First-principles data

At the HSE06 level, TiPtGe in P63/mmc, #194 (remark: doubtful: it includes the strain energy of another functional's geometry) shows an E_f of -0.84 eV/atom.

According to PBEsol+SOC, PdAg3 in P63/mmc, #194 has a D(E) averaged from about 0.2 eV below to about 0.2 eV above E_F of 0.291 states/eV per atom.